[PBEsol] Cd3In2GaP3Se3 in Cm, pressurized to 2 GPa: lowest q = 0 optical phonon frequency ν_opt (minus sign if imaginary) = 39.72 1/cm